Q: What does r2SCAN ΔSCF on r2SCAN+rVV10 geometries give for an N atom (in H3N2; bonded to H and N, and to 2 Ru of the surface) of the adsorbed product of the step N2H4 → NHNH2* + H* (N2H4 dissociates at a bond to H) on O(2×2)/Ru(0001) surface with hcp-site O at 1/4 ML coverage (coverage 0.99 per nm²) (remark: not checked against measurements; the product may have lower forms)?
A: The N 1s XPS chemical shift vs. N bonded to 2 H and N in N2H4 vapor with the adsorbate-free substrate's work function added is -1.43 eV, the initial-state term of ΔEB(N 1s) relative to N bonded to 2 H and N in gaseous N2H4 (adsorbate-free work function φ added to the surface EB) is 2.93 eV and the final-state relaxation component of the N 1s chemical shift referenced to N bonded to 2 H and N in the free N2H4 molecule after adding the work function of the surface without the adsorbate is -4.36 eV.

Task: estimate the PBEsol ΔSCF on r2SCAN+rVV10 geometries result for an N atom (in C8H24N4Zr; bonded to 2 C and Zr, and to Si of the surface) of reacted Zr(NMe2)4 (split into C6H18ClN3Zr (with Cl from the slab, with no bond to the surface) and C2H6N (on Si)) on dimerized Si(100) (2×1) with a monolayer of Cl, one on each dimer atom (coverage 0.85 per nm²) (remark: not checked against measurements; other products may be lower).
Answer: N 1s CLS (reference: N coordinated to 2 C and 1 Zr in a free Zr(NMe2)4 molecule) 1.06 eV

Q: What does PBEsol ΔSCF on r2SCAN+rVV10 geometries give for an N atom (in C8H22HfN3; bonded to 2 C and Hf; one of 2 alike) of the adsorbed product of the step O-Hf(NEt2)3* + NH3 → O-Hf(NH2)(NEt2)2* + HNEt2 (earlier: Hf(NEt2)4 binds at O-H and loses NEt2 as HNEt2) on SiO2(101) (α-cristobalite, single SiOH: 4.9 nm⁻²) (coverage 0.61 per nm²) (remark: not checked against measurements; the product may have lower forms)?
A: The core-level N 1s binding-energy shift (relative to N bonded to 2 C and Hf in gaseous Hf(NEt2)4) is 0.24 eV.

Q: What does HSE06 ΔSCF on r2SCAN geometries give for a defect pair of a carbon-for-silicon substitution and an interstitial oxygen atom in beta-trisilicon tetranitride (charge -2, atom: N with 1 C at 1.43 Å and 2 Si at 1.77 to 1.79 Å, 1.4 Å from the defect) (remark: such values missed their lab check)?
A: The nitrogen 1s core-electron binding energy minus its value at the same site in the defect-free lattice is -0.11 eV and the N 1s core-level shift with respect to the site-averaged pristine bulk value is -0.01 eV.

Q: What does PBEsol ΔSCF on r2SCAN geometries give for a defect pair of an aluminum-for-silicon substitution and an interstitial hydrogen atom in sinoite (disilicon dinitride oxide) (charge 0, atom: N with 1 H at 1.03 Å, 2 Si at 1.78 to 1.79 Å and 1 Al at 1.96 Å, 1.0 Å from the defect) (remark: such values missed their lab check)?
A: The N 1s core-electron binding energy shift (ΔCEBE) relative to the pristine lattice is 1.69 eV.

Q: What does PBEsol ΔSCF on r2SCAN+rVV10 geometries give for an N atom (bonded to 3 C; one of 2 alike) of intact adsorbed 1,3-dimethylimidazol-2-ylidene on pristine TiN(100) (coverage 0.86 per nm²) (remark: not checked against measurements; the hole is probably overscreened in this small cell)?
A: The core-level N 1s binding-energy shift (relative to N bonded to 3 C in gaseous IMe, after adding the adsorbate-free surface's work function) is -1.36 eV.

Q: What does PBEsol ΔSCF on r2SCAN geometries give for antisite nitrogen on the aluminum sublattice in 2H-aluminium nitride (charge 0, atom: N with 3 N at 1.54 to 1.57 Å, part of the defect) (remark: such values missed their lab check)?
A: The N 1s core-electron binding energy shift (ΔCEBE) relative to the pristine lattice is 4.44 eV.

Q: What does HSE06 ΔSCF on r2SCAN+rVV10 geometries give for an N atom (in F2N; bonded to 2 F, and to Ge of the surface) of reacted NF3 (split into F2N (on Ge) and F (on Ge)) on clean (100) surface of germanium with p(2×2) ordering of buckled dimers (coverage 0.78 per nm²) (remark: not checked against measurements; other products may be lower; less sure, as electrons probably drifted into a level that the hole pulls down)?
A: The N 1s BE shift from N with 3 bonded F neighbors in NF3 vapor is -8.07 eV.

Task: estimate the r2SCAN ΔSCF on HSE06+D3(BJ) geometries result for an N atom (bonded to 3 B at 1.44 Å; 5.1 Å into the h-BN from the interface) in a stack of h-BN on monolayer WSe2 (remark: atoms' shifts narrowly missed their lab check; one small model of the interface).
Answer: core-level N 1s binding-energy shift (relative to the mean line inside the h-BN) 0.00 eV

Q: What does r2SCAN ΔSCF on r2SCAN+rVV10 geometries give for an N atom (bonded to N and C, and to Al of the surface) of intact adsorbed benzotriazole on amorphous Al2O3 surface at a coverage of 7.2 OH per nm² (coverage 0.90 per nm²) (remark: not checked against measurements; one small patch, and a learned potential made the glass; the surface is metastable, as it has a lower form)?
A: The core-level N 1s binding-energy shift (relative to N bonded to N and C in gaseous benzotriazole) is 0.28 eV, the initial-state part of the N 1s shift (relative to N bonded to N and C in gaseous benzotriazole) is 1.40 eV and the final-state (screening) part of the N 1s shift (relative to N bonded to N and C in gaseous benzotriazole) is -1.12 eV.

Q: What does PBEsol ΔSCF on r2SCAN+rVV10 geometries give for an N atom (in C2H6N; bonded to 2 C, and to 2 Mo of the surface) of reacted Mo(NtBu)2(NMe2)2 (split into C10H24MoN3 (on Mo) and C2H6N (on Mo)) on adsorbate-free Mo (110) facet (coverage 0.65 per nm²) (remark: not checked against measurements; other products may be lower)?
A: The core-level N 1s binding-energy shift (relative to N bonded to 2 C and Mo in gaseous Mo(NtBu)2(NMe2)2, after adding the adsorbate-free surface's work function) is 0.15 eV.

Q: What does PBEsol ΔSCF on HSE06 geometries give for an N atom (bonded to 1 Si at 1.84 Å, 1 Al at 1.91 Å and 2 Ga at 1.98 to 2.06 Å; 5.1 Å from the defect's centre; 0.7 Å into the Al0.25Ga0.75N from the interface at the N face (000-1) of Al0.25Ga0.75N) at an N vacancy (charge +3; 1.8 Å into the amorphous Si3N4 from the interface at the N face (000-1) of Al0.25Ga0.75N) in a stack of Al0.25Ga0.75N capped with Si3N4 on its polar surfaces (remark: atoms' shifts narrowly missed their lab check; one small model of the interface)?
A: The N 1s core-level shift (CLS) from the mean binding energy inside the Al0.25Ga0.75N in the absence of the defect is 1.42 eV, the ΔE_init(N 1s) relative to the mean binding energy inside defect-free Al0.25Ga0.75N is 1.40 eV and the N 1s final-state shift vs. the average peak position in the interior of the pristine Al0.25Ga0.75N is 0.02 eV.

Q: What does r2SCAN ΔSCF on r2SCAN+rVV10 geometries give for an N atom (in C8H24N4Ta; bonded to 2 C and Ta, and to Ga of the surface) of the adsorbed product of the step Ta(NMe2)5 → Ta(NMe2)4* + NMe2* on clean surface of InGaZnO4 in the amorphous phase (coverage 0.86 per nm²) (remark: not checked against measurements; one small patch, and a learned potential made the glass; the product may have lower forms)?
A: The core-level N 1s binding-energy shift (relative to N bonded to 2 C and Ta in gaseous Ta(NMe2)5, the mean over its unlike such atoms) is 1.47 eV, the initial-state part of the N 1s shift (relative to N bonded to 2 C and Ta in gaseous Ta(NMe2)5, the mean over its unlike such atoms) is 2.45 eV and the final-state (screening) part of the N 1s shift (relative to N bonded to 2 C and Ta in gaseous Ta(NMe2)5, the mean over its unlike such atoms) is -0.98 eV.

Task: estimate the r2SCAN ΔSCF on r2SCAN+rVV10 geometries result for an N atom (bonded to 2 C and Hf, and to Hf of the surface) of intact adsorbed HfCp(NMe2)3 on monoclinic HfO2(-111) hydroxylated to 2.3 bridged and 2.3 terminal OH groups/nm² (coverage 0.76 per nm²) (remark: not checked against measurements).
Answer: N 1s core-level shift relative to N bonded to 2 C and one Hf in gas-phase CpHf(NMe2)3 0.84 eV, initial-state N 1s CLS (ref.: N bonded to 2 C and Hf in gas-phase HfCp(NMe2)3) 1.86 eV and electronic relaxation component of the N 1s core-electron binding energy (CEBE) shift from N coordinated by 2 C and one Hf in gas-phase (C5H5)Hf[N(CH3)2]3 -1.02 eV

Q: What does r2SCAN ΔSCF on r2SCAN+rVV10 geometries give for an N atom (in C4H13AlN; bonded to 3 C and Al) of reacted AlH3(NEtMe2) (split into C4H13AlN (on Cu) and H (on Cu)) on adsorbate-free Cu (111) facet (coverage 1.14 per nm²) (remark: not checked against measurements; other products may be lower; the hole is probably overscreened in this small cell)?
A: The core-level N 1s binding-energy shift (relative to N bonded to 3 C and Al in gaseous AlH3(NEtMe2), after adding the adsorbate-free surface's work function) is -0.27 eV and the final-state (screening) part of the N 1s shift (relative to N bonded to 3 C and Al in gaseous AlH3(NEtMe2), after adding the adsorbate-free surface's work function) is -1.77 eV.

Q: What does PBEsol ΔSCF on r2SCAN geometries give for As on Si's site next to N on C's site in 4H-SiC (P63mc) (4H polytype, charge 0, on the Si site with 4 C at 1.88 to 1.89 Å and the C site with 4 Si at 1.88 to 1.90 Å, atom: N with 3 Si at 1.73 to 1.77 Å, part of the defect) (remark: such values missed their lab check)?
A: The N 1s XPS chemical shift vs. N on the C site (q = +1) is -2.36 eV.

Q: What does r2SCAN ΔSCF on r2SCAN+rVV10 geometries give for an N atom (bonded to 2 C and Sn, and to Al of the surface; N-C 1.47 Å, N-Sn 2.45 Å, N-surface Al 1.98 Å; one of 2 alike) of intact adsorbed Sn(NMe2)4 on bare NiAl(110) (coverage 1.08 per nm²) (remark: not checked against measurements; partly dissociated, with a bond stretched by over 18%)?
A: The ΔBE(N 1s) relative to N bound to 2 C and Sn in TDMASn vapor after adding the pre-adsorption work function φ is -0.66 eV, the N 1s core-level shift excluding final-state screening (vs. N coordinated to 2 C and one Sn in Sn(NMe2)4 gas, adsorbate-free substrate work function added) is 1.53 eV and the final-state (screening) part of the N 1s shift (relative to N bonded to 2 C and Sn in gaseous Sn(NMe2)4, after adding the adsorbate-free surface's work function) is -2.19 eV.

Task: estimate the HSE06 ΔSCF on r2SCAN geometries result for an interstitial nitrogen atom in HfZrO4 (hafnium zirconate) (Pc) (polar orthorhombic phase, Hf and Zr in alternate (001) planes, charge -3, on the O site with 2 Zr at 2.04 to 2.16 Å and 1 Hf at 2.13 Å, atom: N with 2 Hf at 2.07 to 2.14 Å, 2 Zr at 2.10 to 2.24 Å and 4 O at 2.32 to 2.53 Å, part of the defect) (remark: such values missed their lab check; metastable, as the same atoms form a lower defect).
Answer: N 1s XPS chemical shift vs. N on the O site (q = -1) -0.60 eV

Task: estimate the r2SCAN ΔSCF on r2SCAN+rVV10 geometries result for an N atom (bonded to 2 C and Ta, and to Si of the surface) of intact adsorbed Ta(NMe2)5 on clean CoSi2(111) surface with Si–Co–Si trilayer termination (coverage 0.91 per nm²) (remark: not checked against measurements; at best metastable, as a reacted form is lower).
Answer: core-level N 1s binding-energy shift (relative to N bonded to 2 C and Ta in gaseous Ta(NMe2)5, 1.45, 1.45 and 2.04 Å from its heavy neighbours, after adding the adsorbate-free surface's work function) 1.45 eV, initial-state part of the N 1s shift (relative to N bonded to 2 C and Ta in gaseous Ta(NMe2)5, 1.45, 1.45 and 2.04 Å from its heavy neighbours, after adding the adsorbate-free surface's work function) 3.42 eV and final-state (screening) part of the N 1s shift (relative to N bonded to 2 C and Ta in gaseous Ta(NMe2)5, 1.45, 1.45 and 2.04 Å from its heavy neighbours, after adding the adsorbate-free surface's work function) -1.97 eV

Q: What does HSE06 ΔSCF on r2SCAN geometries give for N on S's site next to P on S's site in 2H-MoS2 (P63/mmc) (2H polytype, at the measured lattice, charge 0, atom: N with 3 Mo at 2.00 Å and 1 P at 2.02 Å, part of the defect) (remark: such values missed their lab check)?
A: The N 1s XPS chemical shift vs. N on the S site (q = -1) is 2.28 eV.

Q: What does PBEsol ΔSCF on r2SCAN+rVV10 geometries give for an N atom (bonded to 2 C and Si; one of 3 alike) of intact adsorbed SiH(NMe2)3 on adsorbate-free Ir (111) facet (coverage 0.98 per nm²) (remark: not checked against measurements; at best metastable, as a reacted form is lower)?
A: The work-function-corrected N 1s BE shift (adsorbate-free surface Φ added) relative to N coordinated to 2 C and one Si in tris(dimethylamino)silane (TDMAS) vapor is 0.58 eV.

Task: estimate the HSE06 ΔSCF on r2SCAN+rVV10 geometries result for an N atom (in C9H24N3Zr; bonded to 2 C and Zr) of the adsorbed product of the step O-H* + Zr(NEtMe)4 → O-Zr(NEtMe)3* + HNEtMe on hydroxylated monoclinic ZrO2(-111), with 4.5 bridging OH per nm² (coverage 0.75 per nm²) (remark: not checked against measurements; the product may have lower forms).
Answer: ΔEB(N 1s) relative to N bound to 2 C and Zr in TEMAZr vapor -0.56 eV

Task: estimate the r2SCAN ΔSCF on HSE06 geometries result for an N atom (bonded to 3 Si at 1.74 to 1.76 Å; 5.9 Å from the defect's centre; 0.8 Å into the amorphous Si3N4 from the interface) at a Si vacancy with added 2 H (charge 0; 4.3 Å into the Si from the interface) in a stack of Si3N4-covered Si(001) (remark: atoms' shifts narrowly missed their lab check; one small model of the interface).
Answer: N 1s binding energy shift relative to the average inside the defect-free amorphous Si3N4 -0.24 eV

Q: What does HSE06 ΔSCF on r2SCAN geometries give for a defect pair of a nitrogen-for-oxygen substitution and an interstitial hydrogen atom in wurtzite zinc(II) oxide (P6_3mc) (charge 0, atom: N with 1 H at 1.03 Å and 4 Zn at 2.02 to 2.03 Å, part of the defect) (remark: such values missed their lab check)?
A: The N 1s XPS chemical shift vs. N on the O site (q = -1) is 2.17 eV.